Calculated properties

the dissociation step *CCHCH$_{2}$CCCHCHC → *CCH$_{2}$CHC + *CCHCHC on O/Rh(211) with 5.6 O atoms per nm² already on the surface (1.07 nm² surface supercell) was studied in optB88-vdW//rev-vdW-DF2 (remark: the same calculation in rev-vdW-DF2 missed its lab check on clean surfaces' barriers; the barrier may be too high, as the path starts above the reactants' lowest state; the saddle has no imaginary mode on a rigid slab; the surface itself rearranges; the layer rearranges into a higher form than its reference, and a lower one may exist; the search may have missed a lower arrangement of the layer), where its energy of the transition state less that on the clean surface, both relative to the gas equals 1.18 eV. Within rev-vdW-DF2, the reaction Al(CH3)3* → Al(CH3)2* + CH3* on Al-terminated γ-TiAl(110) precovered with 17.5 F per nm² (1.37 nm² surface supercell) (remark: this method missed its lab check on clean surfaces' barriers; the layer has a lower arrangement that the search missed; the barrier may be too high, as the path starts above the reactants' lowest state; the surface itself rearranges; the search may have missed a lower arrangement of the layer; may include a further rebuilding of the surface; it binds differently on the clean surface) is found to have an energy of the transition state less that on the clean surface, both relative to the gas of 0.76 eV. Within r2SCAN+rVV10//rev-vdW-DF2, the reaction Ru(acac)2(CO)2* → Ru(acac)2(CO)* + CO* on Ru(0001) precovered with 5.7 CO per nm² (1.59 nm² cell, acac: acetylacetonate) (remark: the same calculation in rev-vdW-DF2 missed its lab check on clean surfaces' barriers; it binds differently on the clean surface) is found to have an energy of the transition state less that on the clean surface, both relative to the gas of 0.17 eV. Within rev-vdW-DF2, the decomposition of SiH$_{3}$Cl* to SiH$_{3}$* + Cl* over silicon-terminated TaSi$_{2}$(10$\bar{1}$2) with preadsorbed bromine (7.9 atoms/nm²) (1.53 nm² surface supercell) (remark: this method missed its lab check on clean surfaces' barriers; the layer has a lower arrangement that the search missed; the surface itself rearranges; the layer rearranges into a higher form than its reference, and a lower one may exist; may include a further rebuilding of the surface; it binds differently on the clean surface) is found to have an energy of the transition state less that on the clean surface, both relative to the gas of 2.24 eV. Within RPBE//rev-vdW-DF2, H elimination from adsorbed Rh(CH$_{2}$CHCH$_{2}$)(CO)$_{2}$ to adsorbed Rh(CH$_{2}$CHCH)(CO)$_{2}$ on Si-terminated RhSi(011) (MnP-type, lattice axes b < a < c) carrying 7.6 I/nm² (1.58 nm² surface supercell) (remark: the layer rearranges into a higher form than its reference, and a lower one may exist; only an estimate, as no saddle converged; it binds differently on the clean surface) is found to have an energy of the transition state less that on the clean surface, both relative to the gas of 4.95 eV. Within RPBE//rev-vdW-DF2, the dissociation of adsorbed SiH$_{2}$I$_{2}$ into adsorbed SiH$_{2}$I and adsorbed I on the Si-terminated (011) surface of IrSi (b < a < c setting) precovered with 19.1 Ir per nm² (1.57 nm² surface supercell) (remark: the surface itself rearranges; the saddle is mainly another motion than the bond's breaking; the clean surface's value is doubtful) is found to have an energy of the transition state less that on the clean surface, both relative to the gas of -0.49 eV. Within optB88-vdW//rev-vdW-DF2, the reaction (CH$_{3}$)$_{3}$CNH$_{2}$* → (CH$_{3}$)$_{3}$CNH* + H* on Mo(110) with 1.1 toluene per nm² preadsorbed (1.75 nm² surface supercell) (remark: the same calculation in rev-vdW-DF2 missed its lab check on clean surfaces' barriers; the clean surface's cell may differ in width) is found to have an energy of the transition state less that on the clean surface, both relative to the gas of 0.07 eV. the reaction TiCpCl3* + H* → TiCpCl2* + HCl* on Al-terminated Al3Ti(110) precovered with 17.1 H per nm² (1.4 nm² surface supercell) was studied in RPBE//rev-vdW-DF2 (remark: the layer rearranges into a higher form than its reference, and a lower one may exist; the search may have missed a lower arrangement of the layer; the clean surface's value is doubtful; it binds differently on the clean surface), where its energy of the transition state less that on the clean surface, both relative to the gas equals 1.54 eV.